Simulation summary

- InFeNP [Pmm2], +3% isotropic strain within the (001) plane: DFT (PBEsol) V/N 15 A^3/atom
- LaIn3 [Pm-3m]: PET-OMAD-S (machine-learned potential) V/N 26 A^3/atom
- In2GaAs3 [I-4m2]: PBE+D3(BJ) V/N 27 A^3/atom
- Ag2Nb2O3Se3 [R3], at 16 GPa: SevenNet-l3i5 (machine-learned potential) V/N 16 A^3/atom